- Ir (Fm-3m), freestanding 0.77-nm-thick (100)-oriented thin film, thickness: 4 atomic layers, adsorbate: Cl (ordered, top side only), coverage: 6.7 atoms/nm²: PBEsol + non-self-consistent spin-orbit coupling on rescaled r²SCAN geometries N(EF) per atom of the conductor 1.19 states/(eV atom)
- TiSi2 (Fddd), free-standing 0.21 nm thick (001) film, with a the shortest axis and c the longest, 1 atomic layer: PBEsol on rescaled r²SCAN geometries g(EF), electronic density of states per atom at the Fermi level 1.29 states/(eV atom)